ZrPtSn [P-62m] by HSE06 => calculated electronic band gap 0.0 eV
orthorhombic ScFe₆Ga₆ [Immm, no. 71] by r2SCAN => calculated electronic band gap 0.0 eV